Simulation summary

compound & space group & method & ΔH$_{f}$ [eV atom⁻¹] \\
\hline
YLaS$_{2}$ & R$\bar{3}$m, no. 166 & r2SCAN & -2.4 \\